[PBE] LiNaClBr in R3m, selenium replacing bromine, -1.5% (0001) epitaxial strain, dopant fraction 1/7: total magnetic moment per cell = 1 Bohr magnetons, maximum atom-resolved spin moment = 0.485 Bohr magnetons
[LDA] zinc silicon nitride in P3m1, neutral silicon vacancy, supercell size: 36 atoms (remark: doubtful: the moment doesn't fit the electron count, so bands are partly filled on this k-mesh): total magnetic moment per cell = 1.315 Bohr magnetons, maximum atom-resolved spin moment = 0.205 Bohr magnetons
[BLYP] Mg4SnGeSi2N8 in P1, neutral silicon vacancy (site 1 of 2), supercell size: 32 atoms: total magnetic moment per cell = 2 Bohr magnetons, maximum atom-resolved spin moment = 0.519 Bohr magnetons
[r²SCAN] In4TeSe2S in P3m1, bromine replacing sulfur, 1/4 substitution (remark: doubtful): total magnetic moment per cell = 0.107 Bohr magnetons, maximum atom-resolved spin moment = 0.007 Bohr magnetons
[PBEsol] delafossite copper indium oxide in R-3m, cobalt replacing copper, 1/7 substitution: total magnetic moment per cell = 2.072 Bohr magnetons, maximum atom-resolved spin moment = 1.981 Bohr magnetons
[rev-vdW-DF2] Mo4SSe7 in P3m1, neutral selenium-on-molybdenum antisite (site 4 of 4), supercell size: 36 atoms (remark: doubtful): total magnetic moment per cell = 0.364 Bohr magnetons, maximum atom-resolved spin moment = 0.124 Bohr magnetons
[mBJ] HZO in Pban, yttrium replacing hafnium, 1/4 substitution: total magnetic moment per cell = 1 Bohr magnetons, maximum atom-resolved spin moment = 0.110 Bohr magnetons
[rev-vdW-DF2] WMoTe4 in P-3m1, neutral molybdenum self-interstitial, supercell size: 36 atoms (remark: doubtful): total magnetic moment per cell = 0.322 Bohr magnetons, maximum atom-resolved spin moment = 0.054 Bohr magnetons
[PBEsol] In2GaAlN4 in I-4, titanium replacing indium (site 2 of 2), 1/8 substitution (remark: doubtful): total magnetic moment per cell = 0.182 Bohr magnetons, maximum atom-resolved spin moment = 0.149 Bohr magnetons
[r²SCAN] Si2GeN4 in P21/m, neutral germanium vacancy, supercell size: 28 atoms: total magnetic moment per cell = 4 Bohr magnetons
[LDA] CrMnO4 in P21/m, nitrogen replacing oxygen (next to 2 Cr and 1 Mn), doped with 12.5% nitrogen: total magnetic moment per cell = 9 Bohr magnetons, maximum atom-resolved spin moment = 2.660 Bohr magnetons
[SCAN] MgHgZn3S5 in Cm, neutral Zn vacancy (site 1 of 3), 30-atom cell (remark: doubtful: the moment doesn't fit the electron count, so bands are partly filled on this k-mesh): total magnetic moment per cell = 1 Bohr magnetons, maximum atom-resolved spin moment = 0.168 Bohr magnetons
[PBE] Zr3Si3N8 in R3, germanium replacing nitrogen (next to 3 Zr), 1/16 substitution: total magnetic moment per cell = 0.989 Bohr magnetons, maximum atom-resolved spin moment = 0.116 Bohr magnetons
[MS2] LaYAl2O6 in R32, lead replacing aluminum, 1/8 substitution: total magnetic moment per cell = 1 Bohr magnetons, maximum atom-resolved spin moment = 0.290 Bohr magnetons
[PBE] RbKH2 in R-3m, neutral hydrogen self-interstitial, supercell size: 28 atoms: total magnetic moment per cell = 1 Bohr magnetons, maximum atom-resolved spin moment = 0.028 Bohr magnetons
[LDA] orthorhombic antimony(III) selenide, silicon replacing antimony (5-fold site), doped with 6.25% silicon: total magnetic moment per cell = 1 Bohr magnetons, maximum atom-resolved spin moment = 0.390 Bohr magnetons